Simulation summary

At the r2SCAN+rVV10//rev-vdW-DF2 level, Cl transfer from adsorbed SiCl₂N(CH₃)₂ to the Mo/Si-terminated tetragonal MoSi₂(110) surface to give SiClN(CH₃)₂* and Cl* (remark: the same calculation in rev-vdW-DF2 missed its lab check; no saddle was found on the path) shows an energy barrier of the proposed pathway from the adsorbed reactant of 0.27 eV.

At the r2SCAN+rVV10//rev-vdW-DF2 level, the surface reaction Mo(NH₂)I₄(ads) → Mo(NH₂)I₃(ads) + I(ads) on the Mo/N-terminated (001) plane of β-Mo₂N (remark: the same calculation in rev-vdW-DF2 missed its lab check; close to its periodic image, so may depend on the cell's size; may include the slab's own magnetism; no saddle, as the path falls straight to the products; the top lies below the separated reactants or products) shows an energy barrier of the proposed pathway from the adsorbed reactant of -0.10 eV.

At the r2SCAN+rVV10//rev-vdW-DF2 level, the reaction Sc(Me-amd)Cp2* → Sc(cyclo[CCHCHCHCH])(Me-amd)(Cp)* + H* on Al/Sc-terminated Al3Sc(111) precovered with 10.3 Sc per nm² (2.03 nm² cell, Me-amd: N,N'-dimethylacetamidinate) (remark: the same calculation in rev-vdW-DF2 missed its lab check on clean surfaces' barriers; may include the slab's own magnetism; the program warned about an electronic state; an adsorbate's ring lies on the surface, and has nearly left its metal; an adsorbed state may be short-lived; it may split as it lands; the barrier may be far too high, as the path may not begin at the reactant's lowest pose; the surface itself rearranges; the barrier may be far too high, as the top wasn't joined to the reactant; no saddle, as the path falls straight to the products) shows an energy barrier of the proposed pathway from the adsorbed reactant of 0.14 eV.

At the optB88-vdW//rev-vdW-DF2 level, the reaction Zn(C2H5)2* → Zn(C2H5)* + C2H5* on Mo(110) precovered with 10.7 F per nm² (1.12 nm² cell) (remark: the same calculation in rev-vdW-DF2 missed its lab check on clean surfaces' barriers; the layer rearranges into a higher form than its reference, and a lower one may exist; an adsorbed state may be short-lived; the layer has a lower arrangement that the search missed; no saddle, as the path falls straight to the products) shows an energy barrier of the proposed pathway from the adsorbed reactant of 0.19 eV.